Calculated properties

Calculations on Ag1 Hg1 I1 S1 (space group No. 19) with r²SCAN+rVV10 yield a calculated energy band gap of 1.8 eV.

With r²SCAN+rVV10, we obtain for HgIn2S4 (mercury indium sulfide) (space group No. 160) a formation energy per atom of -0.5 eV atom⁻¹.

With DFT (r2SCAN), we obtain for MoH2 (molybdenum hydride) (space group No. 186) a crystal density of 7.82 g/cm3, an energy above the lowest-energy combination of other phases of 64 meV/atom, a cohesive energy of 3.36 eV atom⁻¹ and a D(EF) of 0.27 per eV per atom.

Calculations on Bi1 Br2 F1 (space group No. 63) with optB86b-vdW yield a crystal density of 5.75 g/cm3 and an energy above the lowest-energy combination of other phases of 68 meV/atom.

With DFT (r2SCAN), we obtain for Ge1 Li2 O3 (space group No. 169) (remark: without LO-TO splitting) a top zone-centre optical mode of 807 cm⁻¹.

Calculations on C11b HfPd2 with DFT (r2SCAN) yield a crystal density of 12.85 g/cm3, an energy above the lowest-energy combination of other phases of 3 meV/atom and a D(EF) of 0.58 per eV per atom.

Calculations on Li4Sr3Sb4 (lithium strontium antimonide) (space group No. 71) with r²SCAN+rVV10 yield a crystal density of 4.55 g/cm3, an energy above the lowest-energy combination of other phases of -17 meV/atom, a cohesive energy of 3.18 eV atom⁻¹ and a D(EF) of 0.10 per eV per atom. When it is measured, the density is 4.52 g/cm³ (single crystal, measured density).

With DFT (r2SCAN), we obtain for Al3 Ge3 I1 Li4 O12 (space group No. 218) (remark: without LO-TO splitting) a top zone-centre optical mode of 919 cm⁻¹.

Calculations on As1 Li1 O2 (space group No. 4) with DFT (r2SCAN) yield a crystal density of 3.37 g/cm3, an energy above the lowest-energy combination of other phases of 95 meV/atom and a cohesive energy of 4.18 eV atom⁻¹.

Calculations on C2 Si2 Y3 (space group No. 65) with DFT (r2SCAN) yield a formation energy per atom of -0.6 eV atom⁻¹.

With isotropic Eliashberg theory in PBEsol, we obtain for Ti2CN (space group P4/mmm) a Tc (isotropic Migdal–Eliashberg) of 1.7 K.

With DFT (r2SCAN), we obtain for ScZrS2 (scandium zirconium sulfide) (space group No. 194) a net spin moment of 0.0 μB per atom.